Compound	Space group	Theory	Result
NiAuTe	Pnma	r2SCAN+rVV10	density 11.54 g/cm³; energy above competing phases 160 meV/atom; cohesive energy 3.72 eV/atom; states at Fermi level 0.55 per eV per atom
Fe9Ti3O16	P1	r2SCAN+U	density 4.85 g/cm³; energy above competing phases 14 meV/atom
MgV6S12	P21/m	r2SCAN	density 3.38 g/cm³; energy above competing phases 39 meV/atom; cohesive energy 4.56 eV/atom; states at Fermi level 0.24 per eV per atom
V2Tc8Mn6Ru8AlSi7	Fm-3m	r2SCAN	density 9.05 g/cm³; energy above competing phases -1 meV/atom; cohesive energy 5.71 eV/atom; states at Fermi level 0.29 per eV per atom
Ba2ZnAs2	Ibam	r2SCAN	density 5.29 g/cm³; energy above competing phases -64 meV/atom; cohesive energy 3.42 eV/atom
WSb2Se5	P1	r2SCAN+rVV10	density 6.26 g/cm³; energy above competing phases 44 meV/atom; cohesive energy 3.80 eV/atom
PtRh2Se5	P-1	r2SCAN+rVV10	density 8.36 g/cm³; energy above competing phases 61 meV/atom; cohesive energy 4.34 eV/atom; states at Fermi level 0.42 per eV per atom
NbCO4	C2/m	r2SCAN+rVV10	density 3.07 g/cm³; energy above competing phases 86 meV/atom; cohesive energy 6.46 eV/atom
CuBS2	P-42m	r2SCAN	density 3.14 g/cm³; energy above competing phases 192 meV/atom; cohesive energy 4.25 eV/atom
B4CN4	R-3c	r2SCAN+rVV10	density 2.31 g/cm³; energy above competing phases 60 meV/atom; cohesive energy 6.96 eV/atom
Bi2FeO5	P21	r2SCAN+U+rVV10	density 8.74 g/cm³; energy above competing phases 45 meV/atom
KSr5Ti4V2N12	P4mm	PBEsol	density 4.63 g/cm³; energy above competing phases 42 meV/atom; states at Fermi level 0.11 per eV per atom